Calculated properties

crystal & symmetry & method & formation energy [eV atom⁻¹] \\
\hline
Mg2Ti2Rh3 & R-3m & r2SCAN meta-GGA & -0.65 \\
BaGe$_{2}$Ni$_{5}$ & Immm, #71 & r2SCAN meta-GGA & -0.17 \\
BiIrTe & P2$_{1}$/c, #14 & r²SCAN+rVV10 & -0.28 \\
CaNaPaS$_{4}$ & Imma, #74 & r²SCAN+rVV10 & -1.90 \\
MgNi3Zn4 & P4/mmm & r2SCAN meta-GGA & -0.19 \\
Na4US5 & I4/m & r2SCAN meta-GGA & -1.45 \\
Br$_{8}$CeNa$_{2}$Pu & P2/m, #10 & r²SCAN+U & -1.98 \\
NbSn$_{2}$Ti$_{5}$ & I4/mmm, #139 & r2SCAN meta-GGA & -0.31 \\